DFT results

* BaMgO2 (P4/nmm): DFT (r2SCAN) main Raman peak position 159 cm⁻¹, percentage of the total Raman spectral area in the strongest line 38, scattering efficiency of the most intense Raman band 54 ×10⁻⁹ per cm per sr, summed Raman efficiency ΣS_i (all peaks) 140 ×10⁻⁹ per cm per sr, average electronic contribution to the dielectric constant 3.69
* Mg3HgSe4 (Pmn21): r²SCAN+rVV10 and r²SCAN main Raman peak position 53 cm⁻¹, percentage of the total Raman spectral area in the strongest line 24, scattering efficiency of the most intense Raman band 260 ×10⁻⁹ per cm per sr, summed Raman efficiency ΣS_i (all peaks) 1100 ×10⁻⁹ per cm per sr, average electronic contribution to the dielectric constant 5.17